Calculated properties

compound; symmetry; theory; remark; result
Si4CGe3; #38; PBE+D3(BJ); -; calculated energy band gap 0.00 eV
NaV4BiO8; #160; SevenNet-0 (machine-learned potential); doubtful: it relaxed to a cell whose proportions differ from the given one's by over 8%; "C44 13.18 GPa; νH 0.427; polycrystalline longitudinal sound velocity 5.442 km/s; polycrystalline transverse sound velocity 1.938 km/s; Debye temperature derived from elastic moduli 282.0 K"
Cd3In2GeO8; Cm; PBE0@PBE; -; calculated direct band gap 2.741 eV
Cd5HgS3Te3; #156; B3LYP; -; calculated direct band gap 0.737 eV